Crystal; Case; Method; ¹⁷O isotropic hyperfine coupling constant [MHz]; Anisotropic ¹⁷O hyperfine coupling constant b (A∥ = a + 2b) [MHz]; ¹⁷O quadrupolar coupling constant CQ [MHz]; Voronoi atomic spin population ρ [electrons]
low quartz (silica); Pt_Si, charge 0, spin 1, about C2 symmetry, nucleus: O with 1 Si at 1.63 Å and 1 Pt at 1.89 Å, 1.89 Å from the atom with the most spin, mean of 2 alike; PBEsol on HSE06 geometries; -5.17; -17.3; -5.85; 0.232